DFT results

La3VO7 (Pnma) was studied in hybrid DFT (HSE06), where its calculated bandgap equals 3.61 eV.
Bi2V2WMoO14 (P-1) was studied in r2SCAN+rVV10, where its shear modulus G equals 42 GPa and its modulus of elasticity equals 104 GPa.
Lu2YSiC (Cmcm, No. 63) was studied in DFT (PBEsol), where its E_form equals -0.55 eV atom⁻¹.
Within DFT (r2SCAN), lanthanum ruthenium silicide (LaRu2Si2) (I4/mmm, No. 139) is found to have a shear modulus G of 79 GPa and a modulus of elasticity of 197 GPa.
molybdenum ruthenium platinum nitride (Mo6Ru3PtN2) (R32, No. 155) was studied in DFT (r2SCAN), where its atomic volume equals 13.2 Å3/atom.
kyawthuite (bismuth antimonate) was studied in DFT (r2SCAN), where its E_form equals -1.51 eV atom⁻¹.
Within r2SCAN+U, a neutral O vacancy in Magnéli phase Ti6O11 (P-1) is found to have a vacancy-induced change in total magnetic moment of 2 μ_B.
Within DFT (r2SCAN), RbHf3TiN5 (R-3m) is found to have a shear modulus G of 106 GPa and a modulus of elasticity of 265 GPa.
Within hybrid DFT (HSE06), WSiO5 (Pna21, No. 33) is found to have a calculated direct band gap of 3.36 eV.
Ruddlesden–Popper SrNd2Al2O7 was studied in HSE06 with spin-orbit coupling where it matters, over all directions (remark: without spin-orbit coupling), where its effective mass of electrons equals 0.59 m_0.
Within DFT (r2SCAN), MgWN2 (P63/mmc) is found to have a signed distance to the hull of all other phases (positive above) of -198 meV per atom.
The (021) surface of Na2Ba9Sn3O4 (Cmmm) was studied in DFT (r2SCAN) (remark: on (021), with the saddle 0.41 eV below the gas), where its r2SCAN activation energy for NH3 dissociation from the gas phase equals 0.00 eV.
Within DFT (r2SCAN), the dilute limit of Cu doping in Co3Ni intermetallic (Pm-3m, No. 221) is found to have a Cu solution enthalpy of 0.37 eV, a Cu dissolution enthalpy under solute-saturated conditions of 0.37 eV, a Cu impurity relaxation volume Ω_rel of 0.9 Å³ and a solution enthalpy difference (at saturation minus from the element) of 0.00 eV.
Within HSE06 with independent particles, Sr3SiO5 (P4/ncc) (wavelength: 405) is found to have a HSE06 absorption coefficient at 405 nm of 0 per μm, a HSE06 high-frequency dielectric constant in the independent-particle approximation of 3.01 and a HSE06 Abbe number of 56.5.
Within DFT (r2SCAN), barium palladium silicide (BaPd3Si) (Imma, No. 74) is found to have a density of 7.68 g/cm3, a signed distance to the hull of all other phases (positive above) of 13 meV per atom, a cohesive energy of 4.51 eV atom⁻¹ and an electronic density of states at the Fermi level N(EF) of 0.42 per eV per atom.
The (001) surface of TiNb2MoO10 (P21) was studied in band alignment in G0W0 (on r2SCAN's bands), where its quasiparticle ionisation energy (IE) from G_0W_0 equals 9.19 eV and its one-shot GW electron affinity at the most stable facet equals 6.08 eV.
Within hybrid DFT (HSE06), HgScO2 (P2/m) is found to have a calculated direct band gap of 3.21 eV, a calculated band gap in the presence of spin-orbit coupling of 2.84 eV, a density of 6.47 g/cm3 and a signed distance to the hull of all other phases (positive above) of 83 meV per atom.
Within hybrid DFT (HSE06), TaCu3Po4 (P-43m) is found to have a calculated direct band gap of 2.01 eV and a calculated band gap in the presence of spin-orbit coupling of 1.10 eV.
Within r2SCANh, PbBi7PdGa15O36 (P1, No. 1) is found to have a net magnetic moment μ of 0.00 μB/atom.
A (0001)-oriented surface of nickel gallium germanide (Ni2Ga2Ge) (P3m1, No. 156) (spin polarisation off) was studied in DFT (r2SCAN), where its surface formation energy equals 1.24 J/m^2.
Within DFT (r2SCAN), yttrium scandium selenide (YScSe2) (R3m, No. 160) is found to have a net magnetic moment μ of 0.00 μB/atom.
Within r2SCAN+rVV10, the Be3ZnGa4As4Te4(010) surface (P2221, No. 17) is found to have a surface formation energy of 0.79 J/m^2.
Bi2Ga4O9 (Pbam) was studied in r2SCAN+rVV10, averaged at 300 K, where its mean hole effective mass mh* equals 3.83 m_0.
A (100)-oriented surface of calcium cadmium niobium oxide (CaCdNb2O7) (Ima2, No. 46) was studied in DFT (PBEsol), where its surface formation energy equals 1.20 J/m^2.